According to r²SCAN, the (01-11) surface of anti-CdI2-type tantalum hemicarbide (remark: on (01−11), with the saddle 0.18 eV below the gas) has a dissociative adsorption barrier of gas-phase H2 (r2SCAN) of 0 eV.
At the r²SCAN level, CoGa2 (Fddd) shows an E_f of -0.14 eV/atom.
According to the study of doping limits (r2SCAN+rVV10, against HSE06's band edges), Ba2ZnSe3 (Pnma) has an n-type doping limit (E_CBM − EF) of 0.32 eV and a p-type doping limit above the VBM of -0.14 eV.
At the r2SCAN+D4 level, HfSSe (P3m1, No. 156) shows a modulus of elasticity in shear of 23 GPa and a Young's modulus (Y) of 56 GPa.
At the the RPA on parting layers (on PBEsol's orbitals, with r2SCAN+rVV10's spacing and relaxation) level, CdI2-type magnesium iodide (P-3m1, No. 164) shows a RPA interlayer binding energy of 9.1 meV Å⁻².
At the r2SCANh level, Cu2Se3Ti (C2/m, No. 12) shows a computed bandgap energy of 0.89 eV.
At the r²SCAN level, Ti36F (P-3m1) (no spin) shows a volume of 17.0 Å^3/atom.
According to r2SCAN+rVV10, Bi2O2PbSr7 (I4/mmm, No. 139) has a volume of 29.5 Å^3/atom.
At the r2SCAN+rVV10 level, Ge3Mg2O8 (C2/m, No. 12) shows an E_f of -2.25 eV/atom.
At the HSE level, Ba2F20ReZr3 (P1, No. 1) shows a computed bandgap energy of 4.00 eV.
At the r²SCAN level, AsSe2 (C2) shows a volume of 28.9 Å^3/atom.
At the HSE06 with spin-orbit coupling level, Ag2CdSiS4 (I-42m) shows a CBM spin splitting (HSE06) of 0.000 meV, a HSE06 linear spin-splitting constant α_CBM of 0.03 eV Å, a proportion of Rashba-type spin texture at the CB edge calculated with HSE06 of 0.00 %, a ΔE_valley (VBM, HSE06) of 0.000 meV and a direct–fundamental bandgap difference ΔEg in HSE06 with SOC of 0.15 eV.